Computed values

amorphous SiO2 with 4.1 OH/nm², H2O adsorbed on a full inhibitor layer of 2,2,6,6-tetramethyl-3,5-heptanedione (enol) (bound by Hthd + OH* → C11H19O2* + H2O; 1.4 per nm²), 1.45 nm² cell by r2SCAN+rVV10 (remark: one patch of a glass that a learned potential made; the reference surface relaxed to a lower form; the slab has a lower form) -> nearest-neighbour distance from the molecule's H to surface O 2.04 Å, net QTAIM (Bader) charge of the adsorbed species -0.01 e
hydroxylated MgO(111), with 13.1 bridging OH per nm², reaction OH* + MeSO3H → O3SMe* + H2O (surface group's replacement), 0.91 nm² cell by HSE06-D3(BJ)//r2SCAN+rVV10 (remark: not checked against measurements; a higher saddle may lie on the way; a lower path may exist; the saddle covers only a later part of the step; the saddle may be that of another motion) -> E_act, measured from the start of the reaction coordinate 0.88 eV, transition state energy with respect to the isolated reactants -0.92 eV, reverse activation barrier with an intermediate as starting state 0.99 eV